Calculated properties

According to r²SCAN+D3(BJ), the point defect Sb_Se (site 2 of 4) in trigonal WMoSSe₂Te (P3m1) (1/12 substitution) has an a-axis lattice constant of 3.331 angstrom, a c of 26.23 angstrom, an average of the 3 shortest interatomic distances from the doping site of 2.719 angstrom and a change in average atomic volume of 0.271 %.
According to DFT-PBEsol, the neutral point defect Ca_Pt (next to 3 Ca, 2 Ga and 4 Sn) in monoclinic Ca₂Pt₂GaSn₃ (Cm) (32 atoms per supercell, pure elements as reference) (remark: doubtful) has an energy of formation of 2.79 eV.
At the DFT-HSE06 level, a (100) slab of tetragonal Pt₄ZnAl₃ (I4/mmm) (film 8.0 angstroms in thickness) (remark: doubtful: it includes the strain energy of another functional's geometry) shows a γ_surf of 1.47 J m-2.
According to HISS, a (101) slab of tetragonal Sr₆Sb₃O₂ (I4/mmm) (film 14.6 angstroms in thickness) has a work function of 3.27 eV.
At the DFT-HSE06 level, a (101̄0) slab of hexagonal Sc₃CoIn (P6₃/mmc) (film 17.7 angstroms in thickness) shows a density of states within about 0.2 eV of the Fermi energy of 0.514 states/eV per atom.
At the DFT-r2SCAN level, a (110) slab of cubic TaW₂Mo (F4̄3m) (film 4.5 angstroms in thickness) (remark: doubtful) shows a density of states within about 0.2 eV of the Fermi energy of 0.785 states/eV per atom.
According to DFT-PBEsol, Ta3W4 (I4/mmm) has a bulk elastic modulus of 269 GPa.
According to DFT-r2SCAN, a (100) slab of orthorhombic GeSe (Imm2) (film 11.3 angstroms in thickness) has a γ_surf of 0.36 J m-2.
At the SOGGA level, the (110) surface of Ca4YIn5 (P4/mmm) (10.7 Å film) (remark: doubtful) shows a density of states within about 0.2 eV of the Fermi energy of 0.703 states/eV per atom.
At the DFT-HSE06 level, a (101) slab of tetragonal RhPt₅Pd₄ (P4/mmm) (film 10.9 angstroms in thickness) shows a density of states within about 0.2 eV of the Fermi energy of 0.979 states/eV per atom.
According to vdW-DF3-opt1, rhombohedral H₆SeSBr₂ (R3m) (remark: doubtful: it relaxed to a cell whose proportions differ from the given one's by over 8%) has a ΔHf of -0.28 eV atom⁻¹.
At the DFT-PBEsol level, rhombohedral Cu₃AuInSb (R3m) shows a mean atomic volume of 16.4 Å³ per atom.
At the DFT-r2SCAN level, Ag substituting for Zn in BaZn2B2O6 (P-1) (1 in 6) shows an a-axis lattice constant of 4.988 angstrom, a unit-cell parameter b of 5.116 angstrom, a c of 6.952 angstrom, an average of the 4 shortest interatomic distances from the doping site of 2.245 angstrom and a change in average atomic volume of 0.278 %.
At the DFT-r2SCAN level, the (110) surface of CoGaGe (F-43m) (11.8 Å film) shows a calculated energy band gap of 0.00 eV.
According to DFT-PBEsol, Ca2ZnNSb (P4/mmm) has a density of states within about 0.4 eV of the Fermi energy of 0.118 states/eV per atom.
According to r²SCAN+rVV10, the point defect Pd_Ru in tetragonal V₅RuGe₂ (P4̄m2) (1/4 substitution) has an energy of substitution of 1.06 eV.